Simulation summary

Task: estimate the r2SCAN result for the neutral O vacancy (VO) in WZrBa$_{2}$O$_{6}$ (Fm$\bar{3}$m, #225).
Answer: net magnetic moment of the vacancy supercell relative to the pristine supercell 0.10 μB

Task: estimate the r2SCAN result for Sc$_{16}$Ge$_{11}$I (P$\bar{4}$, #81).
Answer: shear modulus G 46 GPa and Young's modulus 117 GPa